Simulation summary

C4H2N5O6Rb (Pc) by hybrid DFT (HSE06) -> calculated band gap 3.98 eV
orthorhombic Ca5Ge2As6 (Pbam) by hybrid DFT (HSE06) -> calculated band gap 0.45 eV